Calculated properties

corundum-type V2O3 (space group R-3c) was studied in PBEsol+DMFT, where its largest lasting moment of a d shell in the paramagnet equals 1.632 μB and its largest instantaneous moment of a d shell equals 2.062 μB.

In3AgAuPtY3 (space group P3) was studied in LDA, where its density of states within about 0.4 eV of the Fermi level equals 0.439 states/eV per atom.